solid Fe(C8H12ISi)2 (C8H12ISi has SMILES C[Si](C)(C)[c-]1ccc(I)c1), molecular solid crystallizing in P21/c, primitive cell containing 4 formula units
functional: r2SCAN+rVV10//rev-vdW-DF2
remark: the same calculation in rev-vdW-DF2 missed its lab check on differences between like compounds
static energy of sublimation ΔE_sub, phonons and molecular vibrations excluded: 126.7 kJ mol⁻¹
heat of sublimation at 298 K (approximated as static energy − 2RT): 121.8 kJ mol⁻¹

solid Gd(C2H12B2N)3(thf) (C2H12B2N has SMILES [BH3-][N+]([BH3-])(C)C), molecular crystal, space group Pca21, 8 formula units per primitive cell, an ordered model of a disordered crystal
functional: r2SCAN-D4//rev-vdW-DF2
remark: the same calculation in rev-vdW-DF2 missed its lab check on differences between like compounds
static energy of sublimation ΔE_sub, phonons and molecular vibrations excluded: 116.4 kJ mol⁻¹
heat of sublimation at 298 K (approximated as static energy − 2RT): 111.4 kJ mol⁻¹
D4 London dispersion contribution to the sublimation energy (no vibrations): 78.8 kJ mol⁻¹

Sc(C₁₇H₂₉)(C₈H₈)(s), molecular crystal, space group P21/c, Z = 4 in the primitive cell, hypothetical structure based on the Y analogue
functional: r2SCAN+rVV10//rev-vdW-DF2
remark: the same calculation in rev-vdW-DF2 missed its lab check on differences between like compounds
static energy of sublimation ΔE_sub, phonons and molecular vibrations excluded: 136.7 kJ mol⁻¹
heat of sublimation at 298 K (approximated as static energy − 2RT): 131.8 kJ mol⁻¹

solid C24H43O5Sb (SMILES CC[O][Sb]12([O]C(C(C)(C)C)=CC(C(C)(C)C)=[O+]1)[O]C(C(C)(C)C)=C[C-](C(C)(C)C)[O]2), molecular crystal in C2/c with Z = 4 in the primitive cell, ordered approximant of a disordered structure
functional: rev-vdW-DF2
remark: this method missed its lab check on differences between like compounds; this functional's sublimation energies depend on the pseudopotentials
static energy of sublimation ΔE_sub, phonons and molecular vibrations excluded: 147.2 kJ mol⁻¹
heat of sublimation at 298 K (approximated as static energy − 2RT): 142.2 kJ mol⁻¹
negative of the intermolecular lattice energy: 153.4 kJ mol⁻¹
energy change on relaxing an isolated molecule from its crystal geometry: -6.2 kJ mol⁻¹

sublimation Zn2(C7H14NS2)4(s) → Zn2(C7H14NS2)4(g) (C7H14NS2 has SMILES CCCCN(CC)C(=S)[S-]), molecular crystal, space group Pbca, 4 formula units per primitive cell, an ordered model of a disordered crystal
functional: PBE0-D4//rev-vdW-DF2
remark: the same calculation in rev-vdW-DF2 missed its lab check on differences between like compounds
static energy of sublimation ΔE_sub, phonons and molecular vibrations excluded: 235.3 kJ mol⁻¹
heat of sublimation at 298 K (approximated as static energy − 2RT): 230.3 kJ mol⁻¹
D4 London dispersion contribution to the sublimation energy (no vibrations): 243.6 kJ mol⁻¹

solid Cr(C17H23)2 (C17H23 has SMILES CC(C)(C)c1c[c-](C(C)(C)C)c2ccccc12), molecular crystal, space group P21/c, 4 formula units per primitive cell
functional: r2SCAN-D4//rev-vdW-DF2
remark: the same calculation in rev-vdW-DF2 missed its lab check on differences between like compounds
static energy of sublimation ΔE_sub, phonons and molecular vibrations excluded: 139.7 kJ mol⁻¹
heat of sublimation at 298 K (approximated as static energy − 2RT): 134.7 kJ mol⁻¹
D4 London dispersion contribution to the sublimation energy (no vibrations): 104.7 kJ mol⁻¹

solid Hf(C11H19O4)2(NMe2)2 (C11H19O4 has SMILES CC(C)(C)OC(=O)C=C([O-])OC(C)(C)C), molecular crystal, space group P1̄, Z = 4 in the primitive cell, hypothetical structure based on the Ti analogue
functional: r2SCAN+rVV10//rev-vdW-DF2
remark: the same calculation in rev-vdW-DF2 missed its lab check on differences between like compounds
static energy of sublimation ΔE_sub, phonons and molecular vibrations excluded: 146.6 kJ mol⁻¹
heat of sublimation at 298 K (approximated as static energy − 2RT): 141.6 kJ mol⁻¹

solid Nd(ptac)3(bipy), molecular solid crystallizing in P1̄, primitive cell containing 2 formula units
functional: PBE0-D4//rev-vdW-DF2
remark: the same calculation in rev-vdW-DF2 missed its lab check on differences between like compounds
static energy of sublimation ΔE_sub, phonons and molecular vibrations excluded: 186.5 kJ mol⁻¹
heat of sublimation at 298 K (approximated as static energy − 2RT): 181.6 kJ mol⁻¹
D4 London dispersion contribution to the sublimation energy (no vibrations): 189.9 kJ mol⁻¹

sublimation Al2(C6H14NO)2(tBu)4(s) → Al2(C6H14NO)2(tBu)4(g) (C6H14NO has SMILES CC(C)(C)NCC[O-]), molecular crystal, space group P21/c, Z = 2 in the primitive cell, hypothetical structure based on the Ga analogue
functional: PBE0-D4//rev-vdW-DF2
remark: the same calculation in rev-vdW-DF2 missed its lab check on differences between like compounds
static energy of sublimation ΔE_sub, phonons and molecular vibrations excluded: 130.3 kJ mol⁻¹
heat of sublimation at 298 K (approximated as static energy − 2RT): 125.3 kJ mol⁻¹
D4 London dispersion contribution to the sublimation energy (no vibrations): 154.0 kJ mol⁻¹

sublimation 1/2 Ga2(C6H14NO)2(Me)4(s) → GaC8H20NO(g) (C6H14NO has SMILES CC(C)N([O-])C(C)C), molecular solid of P1̄ symmetry, primitive cell containing 1 formula unit, packing assumed from the corresponding aluminum compound
functional: rev-vdW-DF2
remark: this method missed its lab check on differences between like compounds; this functional's sublimation energies depend on the pseudopotentials
static energy of sublimation ΔE_sub, phonons and molecular vibrations excluded: 134.5 kJ mol⁻¹
enthalpy of sublimation at 298 K: 127.9 kJ mol⁻¹

solid Os(cod)(acac)2, molecular crystal, space group P21/c, 4 formula units per primitive cell, hypothetical packing copied from the Ru analogue
functional: r2SCAN+rVV10//rev-vdW-DF2
remark: the same calculation in rev-vdW-DF2 missed its lab check on differences between like compounds
static energy of sublimation ΔE_sub, phonons and molecular vibrations excluded: 136.9 kJ mol⁻¹
heat of sublimation at 298 K (approximated as static energy − 2RT): 132.0 kJ mol⁻¹

solid Pd(C11H21N2)(allyl) (C11H21N2 has SMILES CC(=CC(C)=NC(C)C)[N-]C(C)C), molecular solid crystallizing in P21/c, primitive cell containing 4 formula units
functional: PBE0-D4//rev-vdW-DF2
remark: the same calculation in rev-vdW-DF2 missed its lab check on differences between like compounds
static energy of sublimation ΔE_sub, phonons and molecular vibrations excluded: 103.4 kJ mol⁻¹
heat of sublimation at 298 K (approximated as static energy − 2RT): 98.4 kJ mol⁻¹
D4 London dispersion contribution to the sublimation energy (no vibrations): 116.2 kJ mol⁻¹

solid Cr(C4H7)(C5H5)(CO)2 (C4H7 has SMILES C=C([CH2-])C), molecular solid crystallizing in P21/c, primitive cell containing 4 formula units
functional: PBE0-D4//rev-vdW-DF2
remark: the same calculation in rev-vdW-DF2 missed its lab check on differences between like compounds
static energy of sublimation ΔE_sub, phonons and molecular vibrations excluded: 89.2 kJ mol⁻¹
enthalpy of sublimation at 298 K: 83.0 kJ mol⁻¹
D4 London dispersion contribution to the sublimation energy (no vibrations): 84.4 kJ mol⁻¹

sublimation 1/2 Ga2(CH2SiMe3)4(OiPr)2(s) → GaC11H29OSi2(g) (CH2SiMe3 has SMILES C[Si](C)(C)[CH2-]), molecular crystal, space group P1̄, Z = 2 in the primitive cell, hypothetical structure based on the In analogue
functional: PBE0-D4//rev-vdW-DF2
remark: the same calculation in rev-vdW-DF2 missed its lab check on differences between like compounds
static energy of sublimation ΔE_sub, phonons and molecular vibrations excluded: 160.3 kJ mol⁻¹
heat of sublimation at 298 K (approximated as static energy − 2RT): 155.4 kJ mol⁻¹

solid Co(phen)(acac)2, molecular crystal, space group Pbcn, 4 formula units per primitive cell
functional: rev-vdW-DF2
remark: this method missed its lab check on differences between like compounds; this functional's sublimation energies depend on the pseudopotentials
static energy of sublimation ΔE_sub, phonons and molecular vibrations excluded: 173.5 kJ mol⁻¹
heat of sublimation at 298 K (approximated as static energy − 2RT): 168.6 kJ mol⁻¹
negative of the intermolecular lattice energy: 197.4 kJ mol⁻¹
energy change on relaxing an isolated molecule from its crystal geometry: -23.9 kJ mol⁻¹

solid Gd(thd)3(bipy), molecular crystal, space group P-1, 2 formula units per primitive cell, hypothetical packing copied from the Dy analogue
functional: r2SCAN-D4//rev-vdW-DF2
remark: the same calculation in rev-vdW-DF2 missed its lab check on differences between like compounds
static energy of sublimation ΔE_sub, phonons and molecular vibrations excluded: 183.9 kJ mol⁻¹
enthalpy of sublimation at 298 K: 179.6 kJ mol⁻¹
D4 London dispersion contribution to the sublimation energy (no vibrations): 138.5 kJ mol⁻¹

solid Ru(C20H28) (C20H28 has SMILES CC(C)(C)C([c-]1cccc1)C([c-]1cccc1)C(C)(C)C), molecular crystal, space group P21212, 2 formula units per primitive cell, an ordered model of a disordered crystal
functional: r2SCAN-D4//rev-vdW-DF2
remark: the same calculation in rev-vdW-DF2 missed its lab check on differences between like compounds
static energy of sublimation ΔE_sub, phonons and molecular vibrations excluded: 107.0 kJ mol⁻¹
enthalpy of sublimation at 298 K: 102.7 kJ mol⁻¹
D4 London dispersion contribution to the sublimation energy (no vibrations): 75.3 kJ mol⁻¹

solid Al(C13H25N2)(Me)2 (C13H25N2 has SMILES CC(=CC(C)=NC(C)(C)C)[N-]C(C)(C)C), molecular crystal, space group Fdd2, 2 formula units per primitive cell
functional: r2SCAN-D4//rev-vdW-DF2
remark: the same calculation in rev-vdW-DF2 missed its lab check on differences between like compounds
static energy of sublimation ΔE_sub, phonons and molecular vibrations excluded: 103.8 kJ mol⁻¹
heat of sublimation at 298 K (approximated as static energy − 2RT): 98.8 kJ mol⁻¹
D4 London dispersion contribution to the sublimation energy (no vibrations): 68.2 kJ mol⁻¹

Yb₂(C₅H₅)₄(NH₂)₂(s) → Yb₂(C₅H₅)₄(NH₂)₂(g), molecular crystal, space group I222
functional: rev-vdW-DF2
remark: this method missed its lab check on differences between like compounds; this functional's sublimation energies depend on the pseudopotentials
static energy of sublimation ΔE_sub, phonons and molecular vibrations excluded: 151.7 kJ mol⁻¹
enthalpy of sublimation at 298 K: 145.5 kJ mol⁻¹
negative of the intermolecular lattice energy: 160.7 kJ mol⁻¹
energy change on relaxing an isolated molecule from its crystal geometry: -8.9 kJ mol⁻¹

solid Y(thd)3(C7H10N2) (C7H10N2 has SMILES CN(C)c1ccncc1), molecular crystal, space group P21, Z = 2 per primitive cell, hypothetical packing taken from the Tb analogue
functional: r2SCAN-D4//rev-vdW-DF2
remark: the same calculation in rev-vdW-DF2 missed its lab check on differences between like compounds
static energy of sublimation ΔE_sub, phonons and molecular vibrations excluded: 187.2 kJ mol⁻¹
heat of sublimation at 298 K (approximated as static energy − 2RT): 182.3 kJ mol⁻¹
D4 London dispersion contribution to the sublimation energy (no vibrations): 141.6 kJ mol⁻¹

sublimation 1/2 Zr2(C6H15NSi)2(NMe2)4(s) → ZrC10H27N3Si(g) (C6H15NSi has SMILES CC[Si]([N-2])(CC)CC), molecular crystal, space group P21/c, Z = 2 in the primitive cell, hypothetical structure based on the Ti analogue
functional: rev-vdW-DF2
remark: this method missed its lab check on differences between like compounds; this functional's sublimation energies depend on the pseudopotentials
static energy of sublimation ΔE_sub, phonons and molecular vibrations excluded: 308.7 kJ mol⁻¹
enthalpy of sublimation at 298 K: 306.4 kJ mol⁻¹

sublimation 1/2 Zn2(C9H20N3)2(hmds)2(s) → ZnC15H38N4Si2(g) (C9H20N3 has SMILES CCN(CC)C(=[N-])N(CC)CC), molecular solid crystallizing in P1̄, primitive cell containing 2 formula units
functional: PBE0-D4//rev-vdW-DF2
remark: the same calculation in rev-vdW-DF2 missed its lab check on differences between like compounds
static energy of sublimation ΔE_sub, phonons and molecular vibrations excluded: 179.5 kJ mol⁻¹
heat of sublimation at 298 K (approximated as static energy − 2RT): 174.6 kJ mol⁻¹

solid Re(C6H5O)(CO)3 (C6H5O has SMILES [O-]C=C1C=CC=C1), molecular solid crystallizing in P21/c, primitive cell containing 4 formula units
functional: PBE0-D4//rev-vdW-DF2
remark: the same calculation in rev-vdW-DF2 missed its lab check on differences between like compounds
static energy of sublimation ΔE_sub, phonons and molecular vibrations excluded: 103.9 kJ mol⁻¹
enthalpy of sublimation at 298 K: 97.9 kJ mol⁻¹
D4 London dispersion contribution to the sublimation energy (no vibrations): 89.1 kJ mol⁻¹

solid Sr(diglyme)(C2H12B2N)2 (C2H12B2N has SMILES [BH3-][N+]([BH3-])(C)C), molecular crystal, space group Pnma, 4 formula units per primitive cell, hypothetical packing copied from the Ca analogue
functional: r2SCAN+rVV10//rev-vdW-DF2
remark: the same calculation in rev-vdW-DF2 missed its lab check on differences between like compounds
static energy of sublimation ΔE_sub, phonons and molecular vibrations excluded: 146.0 kJ mol⁻¹
heat of sublimation at 298 K (approximated as static energy − 2RT): 141.0 kJ mol⁻¹

solid B3N9Cl6 (SMILES N#[N+]N1[B-](Cl)(Cl)N([N+]#N)[B-](Cl)(Cl)N([N+]#N)[B-]1(Cl)Cl), molecular solid crystallizing in P21/c, primitive cell containing 4 formula units
functional: rev-vdW-DF2
remark: this method missed its lab check on differences between like compounds; this functional's sublimation energies depend on the pseudopotentials
static energy of sublimation ΔE_sub, phonons and molecular vibrations excluded: 102.7 kJ mol⁻¹
enthalpy of sublimation at 298 K: 97.8 kJ mol⁻¹
negative of the intermolecular lattice energy: 104.5 kJ mol⁻¹
energy change on relaxing an isolated molecule from its crystal geometry: -1.8 kJ mol⁻¹

solid Fe(C19H33)(C5H5) (C19H33 has SMILES CCCCCCCCCCCCCCc1ccc[cH-]1), molecular solid crystallizing in C2/c, primitive cell containing 4 formula units
functional: rev-vdW-DF2
remark: this method missed its lab check on differences between like compounds; this functional's sublimation energies depend on the pseudopotentials
static energy of sublimation ΔE_sub, phonons and molecular vibrations excluded: 188.3 kJ mol⁻¹
heat of sublimation at 298 K (approximated as static energy − 2RT): 183.3 kJ mol⁻¹
negative of the intermolecular lattice energy: 190.5 kJ mol⁻¹
energy change on relaxing an isolated molecule from its crystal geometry: -2.2 kJ mol⁻¹

solid Cr(C10H12O)(CO)3 (C10H12O has SMILES OC1CCCc2ccccc21), molecular solid crystallizing in P21/c, primitive cell containing 8 formula units
functional: PBE0-D4//rev-vdW-DF2
remark: the same calculation in rev-vdW-DF2 missed its lab check on differences between like compounds
static energy of sublimation ΔE_sub, phonons and molecular vibrations excluded: 120.4 kJ mol⁻¹
heat of sublimation at 298 K (approximated as static energy − 2RT): 115.4 kJ mol⁻¹
D4 London dispersion contribution to the sublimation energy (no vibrations): 102.3 kJ mol⁻¹

solid Co(tmeda)(C3H9SSi)2 (C3H9SSi has SMILES C[Si](C)(C)[S-]), molecular solid crystallizing in C2/c, primitive cell containing 6 formula units
functional: r2SCAN+rVV10//rev-vdW-DF2
remark: the same calculation in rev-vdW-DF2 missed its lab check on differences between like compounds
static energy of sublimation ΔE_sub, phonons and molecular vibrations excluded: 143.1 kJ mol⁻¹
heat of sublimation at 298 K (approximated as static energy − 2RT): 138.1 kJ mol⁻¹

solid Fe(C8H10O4)(CO)3 (C8H10O4 has SMILES C=C(C(=C)C(=O)OC)C(=O)OC), molecular solid crystallizing in P21/c, primitive cell containing 4 formula units
functional: PBE0-D4//rev-vdW-DF2
remark: the same calculation in rev-vdW-DF2 missed its lab check on differences between like compounds
static energy of sublimation ΔE_sub, phonons and molecular vibrations excluded: 101.3 kJ mol⁻¹
enthalpy of sublimation at 298 K: 95.2 kJ mol⁻¹
D4 London dispersion contribution to the sublimation energy (no vibrations): 94.6 kJ mol⁻¹

solid C3H12BN (SMILES [BH3-][NH2+]CCC), molecular solid crystallizing in P21/c, primitive cell containing 4 formula units
functional: rev-vdW-DF2
remark: this method missed its lab check on differences between like compounds; this functional's sublimation energies depend on the pseudopotentials
static energy of sublimation ΔE_sub, phonons and molecular vibrations excluded: 100.5 kJ mol⁻¹
enthalpy of sublimation at 298 K: 95.8 kJ mol⁻¹
negative of the intermolecular lattice energy: 103.6 kJ mol⁻¹
energy change on relaxing an isolated molecule from its crystal geometry: -3.1 kJ mol⁻¹

solid Fe(C5H4Br)2 (C5H4Br has SMILES Brc1ccc[cH-]1), molecular crystal, P21, Z = 2 (primitive cell)
functional: r2SCAN+rVV10//rev-vdW-DF2
remark: the same calculation in rev-vdW-DF2 missed its lab check on differences between like compounds
static energy of sublimation ΔE_sub, phonons and molecular vibrations excluded: 103.0 kJ mol⁻¹
enthalpy of sublimation at 298 K: 98.5 kJ mol⁻¹

solid Sr(C2H12B2N)2(dme) (C2H12B2N has SMILES [BH3-][N+]([BH3-])(C)C), molecular crystal, space group P1̄, Z = 4 in the primitive cell, hypothetical structure based on the Ca analogue
functional: rev-vdW-DF2
remark: this method missed its lab check on differences between like compounds; this functional's sublimation energies depend on the pseudopotentials
static energy of sublimation ΔE_sub, phonons and molecular vibrations excluded: 129.4 kJ mol⁻¹
heat of sublimation at 298 K (approximated as static energy − 2RT): 124.4 kJ mol⁻¹
negative of the intermolecular lattice energy: 139.9 kJ mol⁻¹
energy change on relaxing an isolated molecule from its crystal geometry: -10.6 kJ mol⁻¹